Simulation summary

[r2SCAN] (100) Mo4WNb surface (Cmm2), 7.9 Å film: electronic density of states near the Fermi level (within about 0.2 eV) = 0.827 states/eV per atom
[PBEsol] TlGaO2 (Ima2), (010) surface, 4.0 Å film: E_vac − E_CBM = 3.3 eV
[r2SCAN] AuSbTe2 (Cmmm), neutral interstitial gold (Au_i), 32-atom cell: largest atomic shift in the host crystal = 0.293 Å
[SOGGA] (100) W8V surface (I4/mmm), 18.8 Å film: workfunction = 4.3 eV
[r2SCAN] TlIn4I5 (R-3m), neutral In vacancy (site 1 of 2), 30-atom cell: average outward displacement of the defect's nearest neighbors = 0.073 Å, largest atomic shift in the host crystal = 0.242 Å
[rVV10] TlGeF2Br (P21/m), sheet, 2 layers (remark: doubtful: the cell may not be fully relaxed): calculated band gap = 2.5 eV
[r2SCAN] Bi2O2BrI, neutral vacancy on the bismuth sublattice (VBi) (site 1 of 2) in a sheet, 24-atom cell: thickness between the outermost atoms = 6.422 Å, average outward displacement of the defect's nearest neighbors = 0.250 Å, largest atomic shift in the host crystal = 0.457 Å
[rMS-RPBEl] (010) GaRbP surface (C2/m), 5.9 Å film: calculated direct band gap = 0.630 eV
[r2SCAN] Pb4Mg2S3Se3 (P1), arsenic dopant on a sulfur site (AsS) (site 2 of 3), 1 in 6: a = 4.100 Å, b = 7.094 Å, lattice parameter c = 11.09 Å, avg. dopant–NN distance (6 neighbors) = 2.949 Å, lattice volume change on a per-atom basis = -0.010 %
[r2SCAN+D4] GaKH (C2/m), cesium dopant on a potassium site (CsK), 1 in 24: substitution energy = 0.2 eV
[r2SCAN] Pt4RhCuTi6 (I4/mmm): B_0 = 197 GPa
[r2SCAN+SOC] MgY6Ru5 (Immm), (001) surface, 14.4 Å film (remark: doubtful: it includes the strain energy of another functional's geometry): specific surface energy = 1.7 J m-2